Computed values

r²SCAN run on Cu2HgSiSe4 [Pmn21] finished: Hg-site Vzz = 5.23 ×10²¹ V/m², EFG asymmetry parameter η at the Hg site = 0.99